Computed values

SOGGA gives Ca on the Mg site (CaMg) in MgLa2MnO6 (R-3) (substitution level 1/4) a net spin moment of the cell of 12 μB and a largest spin moment on one atom of 2.676 μB. MACE-MPA-0+D3(BJ) (machine-learned potential) predicts that Sr3SSe2 (010) (Immm) (slab thickness = 6.1 Å) has a surface energy of 0.5 J/m2. r²SCAN predicts that Ga on the In site (GaIn) in Ba3In2P4 (C2/c) (substitution level 1/8) has a lattice constant a of 14.03 Å, a lattice constant b of 10.88 Å, a lattice constant c of 7.103 Å, a mean distance from the doped site to its 4 nearest neighbours of 2.464 Å and a change in volume per atom of -0.954 %. DD-r²SCANH predicts that a neutral missing Sr atom (VSr) in Cs2SrMgBi2 (P-4m2) (cell size N_atoms = 24) (remark: doubtful) has a computed widest gap near the Fermi level of 0.323 eV. WC gives Ag substituting for Bi (site 1 of 2) in monoclinic BaBiO3 (C2/m) (1 in 6) a density of states within about 0.4 eV of the Fermi level of 0.117 states/eV per atom. MS-PBEl gives Sc3Pd2Al3Ga (P-6) (remark: doubtful: it includes the strain energy of another functional's geometry) an energy of mixing from Sc3Pd2Ga4 and Sc3Pd2Al4 in the P-6 structure of -43.28 meV/atom. r²SCAN gives YInSe3 (010) (P2_1/m) (slab thickness = 14.5 Å) (remark: doubtful: the cells may differ in a second way, such as a distortion that only some of them made, so their differences needn't come from the stated change) a surface energy of 0.5 J/m2. r²SCAN gives Ga on the Zn site (GaZn) in Mg3ZnO4 (Imm2) (substitution level 1/8) a lattice constant a of 3.487 Å, a lattice constant b of 8.481 Å, a lattice constant c of 6.021 Å, a mean distance from the doped site to its 5 nearest neighbours of 1.975 Å and a change in volume per atom of 0.549 %. HISS predicts that a neutral Li vacancy in LiSc2NbN4 (Fmm2) (32-atom cell) has a computed gap between filled and empty levels of 0.809 eV and a largest spin moment on one atom of 0.461 μB. HSE predicts that Si on the P site (SiP) (site 5 of 5) in Al6P5Sb (P3m1) (substitution level 1/15) has a computed widest gap near the Fermi level of 0.418 eV and a computed gap between filled and empty levels of 0.000 eV. r²SCAN predicts that Cd3SnS4 (P4/mmm) has a lattice constant a of 3.931 Å and a lattice constant c of 11.02 Å. r²SCAN predicts that Li on the Cu site (LiCu) (site 1 of 2) in AuCu3 (I4/mmm) (substitution level 1/24) has a density of states within about 0.4 eV of the Fermi level of 0.284 states/eV per atom. r²SCAN predicts that Mo3WPt8 (C2/m) has a density of states within about 0.4 eV of the Fermi level of 0.553 states/eV per atom and an energy of mixing from WPt2 and MoPt2 in the Immm structure of -0.848 meV/atom. GGA-PBEsol predicts that Cr4AgZnS8 (F-43m) has a formation energy of -0.7 eV/atom. HSE gives Hf2MnRh (110) (P4/mmm) (slab thickness = 8.9 Å) (remark: doubtful: it includes the strain energy of another functional's geometry) a surface energy of 1.8 J/m2. r²SCAN predicts that CaAuInGa (010) (Cmc2_1) (slab thickness = 10.5 Å) has a mean distance to the nearest neighbour of 2.814 Å, a distance between the film's outermost nuclei of 8.644 Å and a shortest distance between two atoms of 2.649 Å.